Computed values

Calculations on the reaction Ru(dmpd)2* → Ru(dmpd)* + dmpd* on Ru(0001) precovered with 7.5 O per nm² (1.59 nm² cell, dmpd: 2,4-dimethylpentadienyl) with optB88-vdW//rev-vdW-DF2 (remark: the same calculation in rev-vdW-DF2 missed its lab check on clean surfaces' barriers; the barrier may be far too high, as the path may not begin at the reactant's lowest pose; the clean surface's value is doubtful; DFT didn't follow the whole path; the saddle is mainly another motion than the bond's breaking; it binds differently on the clean surface) yield a difference in gas-referenced transition-state energy between the covered and clean surfaces (covered − clean) of 0.77 eV.

With r2SCAN+rVV10//rev-vdW-DF2, we obtain for the reaction Rh(acac)(cod)* → Rh(cod)* + acac* on Rh(211) precovered with 11.2 B per nm² (1.78 nm² cell, acac: acetylacetonate, cod: 1,5-cyclooctadiene) (remark: the same calculation in rev-vdW-DF2 missed its lab check on clean surfaces' barriers; the clean surface was searched harder than the layer; the slab's lower magnetic state isn't used; it binds differently on the clean surface) a difference in gas-referenced transition-state energy between the covered and clean surfaces (covered − clean) of 0.89 eV.